When orthorhombic PbSn2ZnTe4 (space group No. 25) (under 0.5 GPa pressure) is calculated with PET-OMat-S (machine-learned potential), the cell volume per atom is 32 Å³/atom.
We ran PET-MAD-S 1.6 (machine-learned potential) on NbSi5C6 (space group P-4m2) and found that its cell volume per atom is 11 Å³/atom.
When orthorhombic WNi3 (space group No. 59) is calculated with DFT (PBEsol), the cell volume per atom is 11 Å³/atom.
When tetragonal BaCdSb2 (space group No. 129) is calculated with MACE-MPA-0 (machine-learned potential), the cell volume per atom is 33 Å³/atom.